When Cd$_{4}$GeS$_{6}$ (cadmium thiogermanate) in Cc, #9 is calculated with DFT-r2SCAN, the minimum vertical gap E$_{g}$,dir of the model's initial r²SCAN bands is 1.88 eV. In experiments on it, the band gap is 2.52 eV.
When BaLiSeF in P4/nmm, #129 is calculated with DFT-r2SCAN, the minimum vertical gap E$_{g}$,dir of the model's initial r²SCAN bands is 3.72 eV.
When CdHg$_{4}$O$_{5}$ in Imm2, #44 is calculated with DFT-r2SCAN, the minimum vertical gap E$_{g}$,dir of the model's initial r²SCAN bands is 1.18 eV.
We ran DFT-r2SCAN on CaCs$_{2}$Br$_{4}$ in I4/mmm, #139 and found that its minimum vertical gap E$_{g}$,dir of the model's initial r²SCAN bands is 5.26 eV.
When BeClF in Cc, #9 is calculated with DFT-r2SCAN, the minimum vertical gap E$_{g}$,dir of the model's initial r²SCAN bands is 7.36 eV.
We ran DFT-r2SCAN on KLiGeF6 in R3 and found that its minimum vertical gap E$_{g}$,dir of the model's initial r²SCAN bands is 7.59 eV.
When SnGeS$_{2}$ in Cm, #8 is calculated with DFT-r2SCAN, the minimum vertical gap E$_{g}$,dir of the model's initial r²SCAN bands is 1.30 eV.